Computed values

We ran DD-PBE0 on HSE06 geometries on a N-site vacancy next to C at the N position in beta-Si₃N₄ (space group P6₃/m, hexagonal) (charge -1, spin 1/2, on the N site with 3 Si at a mean 1.73 Å and the N site with 3 Si at a mean 1.74 Å, about Cs symmetry, nucleus: N with 3 Si at 1.72 to 1.75 Å, 1.75 Å from the atom with the most spin, mean of 2 alike) and found that its isotropic ¹⁴N hyperfine coupling a is 13.2 MHz, its axial ¹⁴N hyperfine coupling b (A∥ = a + 2b) is 1.89 MHz, its quadrupole coupling eQVzz/h of ¹⁴N is -2.44 MHz and its net spin on the atom (in its Voronoi cell) is 0.037 electrons.